Simulation summary

According to r²SCAN, MgZnSi2P4 (space group I-4) has a V/N of 19.9 Å³/atom.
At the r²SCAN level, Pd<sub>6</sub>Ge<sub>2</sub>P (space group P-62m) shows a V/N of 14.7 Å³/atom.
At the r²SCAN level, Al<sub>8</sub>Ag<sub>3</sub>La<sub>3</sub> (space group Immm) shows a V/N of 21.1 Å³/atom.
At the r²SCAN level, Co<sub>3</sub>Cr (space group Pmmn) shows a V/N of 11.1 Å³/atom.